## PtTe$_2$–SiGe(001) interface
r²SCAN results
energy per unit interface area: 0.65 J/m²